First-principles data

When the H_i (q = 0) defect in NiFe2V in P4/mmm, No. 123 (32-atom cell, from the pure elements) is calculated with MACE-MPA-0 (machine-learned potential), the energy of formation is 0.03 eV.
We ran r²SCAN+rVV10 on PdNiTi2Hf2 in Pmn21, No. 31 and found that its formation energy per atom is -0.36 eV atom⁻¹.
We ran vdW-DF-cx on the Cu_Zn defect (6-fold site) in Zn8PtCa3 in R-3m, No. 166 (1 in 32) and found that its N(E) within ~0.4 eV of E_F is 0.423 states/eV per atom.
When the (100) surface of ScIn4N5 in I4/m (10.9 Å film) is calculated with PBEsol, the work function is 4.42 eV.
When HgPd4La in F-43m, No. 216 is calculated with PBEsol, the V/N is 18.2 Å³/atom.
When the Bi_Sn defect in Co2Si-type SnPd2 (1 in 8) is calculated with r²SCAN+D3(BJ)+SOC (remark: doubtful: it includes the strain energy of another functional's geometry), the ΔE_sub is 1.34 eV.
When the (100) surface of TlNbOF4 in C2 (9.3 Å film) is calculated with HSE06, the conduction band minimum below the vacuum level is 3.60 eV.
When a (110)-oriented surface of Heusler SnPd2Ti (9.0 Å film) is calculated with TM (remark: doubtful: it includes the strain energy of another functional's geometry), the surface energy per unit area is 1.67 J/m².